{"compound": "4H-aluminum nitride", "system": "N self-interstitial (Nᵢ)", "method": "HSE06 hybrid DFT", "(+2/+1) thermodynamic transition level above the valence band edge [eV]": 0.48, "(+2/+1) thermodynamic transition level below the conduction band edge [eV]": 4.82, "(+1/0) thermodynamic transition level above the valence band edge [eV]": 2.17, "(+1/0) thermodynamic transition level below the conduction band edge [eV]": 3.13, "(0/−1) thermodynamic transition level above the valence band edge [eV]": 2.68, "(0/−1) thermodynamic transition level below the conduction band edge [eV]": 2.63}
{"compound": "zinc-blende Si₀.₅Ge₀.₅", "system": "As-vacancy pair (As_Si–Va_Ge), an ordered alloy", "method": "HSE06 hybrid DFT", "remark": "As_Si–v_Ge(+1) can rearrange into a lower defect; As_Si–v_Ge(0) can rearrange into a lower defect; at or just beyond a band edge in HSE06", "(+1/0) thermodynamic transition level above the valence band edge [eV]": -0.01, "(+1/0) thermodynamic transition level below the conduction band edge [eV]": 1.11}